First-principles data

unsupported (201) nanosheet comprising 8 cationic layers of antipolar Pbca-Hf<sub>0.5</sub>Zr<sub>0.5</sub>O<sub>2</sub>, orientation given in the axes of a 10.0 × 5.2 × 5.1 Å cell, Hf planes alternating with Zr planes, 6 H<sub>2</sub>O per surface, in-plane cell area 75 Å²
functional: r²SCAN on r²SCAN+rVV10 geometries
remark: not checked against measurements; some molecules are loosely bound and turn easily; sensitive to the arrangement of H
magnitude of the difference between its faces' vacuum levels: 0.23 eV

freestanding Al<sub>2</sub>O<sub>3</sub> thin film with (001) surfaces and 4 cation layers derived from the bulk θ structure (C2/m), hkl relative to a 11.8 Å × 2.9 Å × 5.6 Å cell, unpassivated
functional: r²SCAN on r²SCAN+rVV10 geometries
remark: not checked against measurements; it may have no barrier to the lower form; only metastable
magnitude of the difference between its faces' vacuum levels: 2.39 eV

free-standing rutile (P42/mnm) GeO<sub>2</sub>(100) slab with 6 cation layers, 2×2 slab, coverage of 3 HF per 51 Å² on each face
functional: LDA on r²SCAN+rVV10 geometries
remark: not checked against measurements; sensitive to the arrangement of H
magnitude of the difference between its faces' vacuum levels: 0.53 eV

free-standing 6-cation-layer film of hexagonal P-3m1 La<sub>2</sub>O<sub>3</sub> with (01-11) faces, Miller indices referred to a 3.9 × 3.9 × 6.1 Å cell, 2×1 surface cell, 8 H<sub>2</sub>O adsorbed per 55 Å² cell on each surface
functional: r²SCAN on r²SCAN+rVV10 geometries
remark: not checked against measurements; some molecules are loosely bound and turn easily; sensitive to the arrangement of H
magnitude of the difference between its faces' vacuum levels: 0.00 eV